Relaxed structures from a DFT study of the aqueous oxidation of the Si-C bond of Si(OH)2F-CH3 (a cluster model of a low-k organosilicate) by HO2⁻; 3 further explicit waters, multistep oxidation

They can include metastable forms and fragments. Learned potentials proposed many of the starting structures.

The reactants' complex (1 C, 1 F, 12 H, 7 O and 1 Si atoms, charge -1, singlet), relaxed in B3LYP-D4 in a continuum of water:
22
pbc="F F F"
O -0.198 0.642 0.056
Si 0.612 0.07 -1.195
O -0.104 -1.286 -1.819
F 2.091 -0.436 -0.675
C 0.96 1.256 -2.568
O -1.854 -2.046 0.203
O -2.334 -0.742 0.604
O 0.619 -0.01 2.489
O -0.32 -2.549 2.333
O -0.404 3.272 0.436
H -1.536 -0.145 0.395
H -0.732 -1.718 -1.195
H 0.019 1.655 -2.981
H 1.513 0.766 -3.386
H 1.562 2.104 -2.206
H -1.292 -2.321 0.987
H 1.582 0.087 2.53
H 0.363 0.277 1.561
H 0.104 -1.655 2.437
H 0.409 -3.154 2.128
H -0.334 2.289 0.265
H -0.724 3.643 -0.399

The products' complex (1 C, 1 F, 12 H, 7 O and 1 Si atoms, charge -1, singlet), relaxed in B3LYP-D4 in a continuum of water:
22
pbc="F F F"
O 0.99 1.511 1.59
Si 0.888 1.933 0.013
O 0.975 0.778 -1.057
F 2.152 2.959 -0.138
C -2.282 -0.078 -0.944
O -1.134 -0.733 -1.47
O 0.046 -2.435 0.33
O -0.349 -0.693 2.386
O 2.472 -1.303 -0.41
O -0.455 2.892 -0.123
H 0.496 0.701 1.888
H 0.972 -2.187 0.099
H -2.162 0.151 0.13
H -3.148 -0.746 -1.062
H -2.49 0.864 -1.481
H -0.481 -1.932 -0.339
H -0.209 -1.384 1.684
H 0.032 -1.069 3.193
H 1.953 -0.49 -0.695
H 2.869 -1.651 -1.223
H -0.338 -0.127 -1.353
H -0.795 3.039 -1.017

An intermediate (1 C, 1 F, 12 H, 7 O and 1 Si atoms, charge -1, singlet), relaxed in B3LYP-D4 in a continuum of water:
22
pbc="F F F"
O 0.905 1.707 0.67
Si 1.048 0.049 0.995
O 2.414 -0.736 0.404
F 1.908 0.383 2.461
C -0.314 -0.857 1.914
O 0.11 -0.305 -0.572
O 0.798 0.066 -1.799
O -0.442 -2.921 -1.116
O -2.356 0.807 -0.903
O -0.27 2.641 -1.594
H 1.342 2.266 1.328
H 2.332 -0.994 -0.525
H 0.108 -1.763 2.381
H -0.695 -0.222 2.73
H -1.164 -1.162 1.288
H 0.496 0.999 -1.926
H -0.25 -1.979 -0.883
H -0.66 -3.338 -0.27
H -2.796 0.331 -1.623
H -1.507 0.318 -0.755
H -1.155 2.234 -1.493
H 0.149 2.475 -0.714
